First-principles data

Crystal; Space group; Case; Theory; Overall reaction energy per atom removed [eV]
bulk solid AlF₃; R-3c; etch reaction AlF3(s) + 3 HNMe2(g) → Al(NMe2)3(g) + 3 HF(g); r2SCAN+rVV10; 6.61